Simulation summary

r2SCAN+rVV10 gives the (110) facet of HfSn2O4 (hafnium tin oxide) (P4_2/mbc) an ionisation energy of 4.7 eV. r2SCAN+rVV10 predicts that the (201) facet of P2TeSe2 (C2/m) has an ionisation energy of 4.9 eV. r2SCAN meta-GGA gives the (110) facet of In2GeSe (I-42d) an ionisation energy of 5.0 eV. r2SCAN+rVV10 gives the (001) surface of Ag2HgSnTe4 (I-42m) an ionisation energy of 5.1 eV. r2SCAN meta-GGA predicts that the (11-20) facet of pabstite (BaSnSi3O9) has an ionisation energy of 6.2 eV. r2SCAN+rVV10 gives the (110) facet of MgIn2O4 (magnesium indium oxide) (Imma) an ionisation energy of 5.7 eV. r2SCAN meta-GGA predicts that the (010) surface of Bi2MnScO6 (P21/c) has an ionisation energy of 5.2 eV. r2SCAN meta-GGA gives the (112) facet of GaVO4 (gallium vanadium oxide) (Cmcm) an ionisation energy of 8.1 eV. r2SCAN meta-GGA predicts that the (110) surface of Mg2TiO4 (P4122) has an ionisation energy of 6.2 eV. r2SCAN meta-GGA predicts that the (311) surface of PbTi2O6 (Pbcn) has an ionisation energy of 7.3 eV. r2SCAN meta-GGA gives the (100) facet of Ag2CdGeS4 (Pna2_1) an ionisation energy of 5.9 eV. r2SCAN meta-GGA gives the (0001) facet of ilmenite-type KSbO3 an ionisation energy of 4.2 eV. r2SCAN+rVV10 gives the (100) surface of Ba3Bi2NbO9 (C2/m) an ionisation energy of 5.1 eV. r2SCAN+rVV10 gives the (0001) surface of Ba3V2O8 (R-3m) an ionisation energy of 4.7 eV. r2SCAN+rVV10 gives the (001) surface of orthorhombic CaTiO3 (Pnma) an ionisation energy of 6.5 eV. r2SCAN+rVV10 gives the (100) facet of TiGeTe6 (C2/m) an ionisation energy of 4.9 eV.